Q: What does PET-OMat-S (machine-learned potential) give for SnGeS2 (Cm) (remark: without LO-TO splitting)?
A: The highest Γ-point phonon frequency is 240 cm^-1.

Q: What does PET-OMAD-S (machine-learned potential) give for L12-ordered CuAu3 (-1% uniaxial deformation along [001]) (remark: without LO-TO splitting)?
A: The highest Γ-point phonon frequency is 166 cm^-1.

Q: What does PET-MAD-S 1.6 (machine-learned potential) give for Ti2CSn MAX phase ((0001) biaxial strain, ε = -0.8%) (remark: without LO-TO splitting)?
A: The highest Γ-point phonon frequency is 576 cm^-1.

Q: What does MACE-MPA-0+D3(BJ) (machine-learned potential) give for Li2SbNbO6 (R-3) (remark: without LO-TO splitting)?
A: The highest Γ-point phonon frequency is 822 cm^-1.

Q: What does MACE-MPA-0 (machine-learned potential) give for Heusler SnCuRh2 ((001) biaxial strain, ε = +2.4%) (remark: without LO-TO splitting)?
A: The highest Γ-point phonon frequency is 181 cm^-1.

Q: What does PBEsol give for a nanosheet of ordered Mg0.5Cd0.5Cl2 (uniaxial strain ε_yy = +4%, y in-plane and ⊥ shortest lattice vector) (remark: without LO-TO splitting)?
A: The highest Γ-point phonon frequency is 330 cm^-1.

Task: estimate the PBEsol result for InAsAl2N4 (P-42m) (remark: without LO-TO splitting).
Answer: highest Γ-point phonon frequency 639 cm^-1

Task: estimate the PBEsol result for HgTiCO (P3m1) (remark: without LO-TO splitting).
Answer: highest Γ-point phonon frequency 674 cm^-1

Q: What does WC give for hcp ruthenium (under an applied pressure of 6 GPa) (remark: without LO-TO splitting)?
A: The highest Γ-point phonon frequency is 280 cm^-1.

Task: estimate the PET-OMat-S (machine-learned potential) result for Sn4ZnPdY2 (P4/mmm) (remark: without LO-TO splitting).
Answer: highest Γ-point phonon frequency 192 cm^-1

Task: estimate the LDA+U result for Cd2STe (P-4m2) (remark: without LO-TO splitting).
Answer: highest Γ-point phonon frequency 249 cm^-1

Q: What does vdW-DF-cx give for InGaS2 (R3m) (remark: without LO-TO splitting)?
A: The highest Γ-point phonon frequency is 327 cm^-1.

Task: estimate the PBE result for Ag2ClF (P4/mmm) (remark: without LO-TO splitting).
Answer: highest Γ-point phonon frequency 237 cm^-1

Q: What does PET-OMAD-S+D3(BJ) (machine-learned potential) give for GeSn5N8 (Pm) (remark: without LO-TO splitting)?
A: The highest Γ-point phonon frequency is 822 cm^-1.

Task: estimate the r²SCAN result for AgLa (Pm-3m) (remark: without LO-TO splitting).
Answer: highest Γ-point phonon frequency 96 cm^-1

Task: estimate the PET-OMat-S (machine-learned potential) result for PtSrAs (P63/mmc) (remark: without LO-TO splitting).
Answer: highest Γ-point phonon frequency 202 cm^-1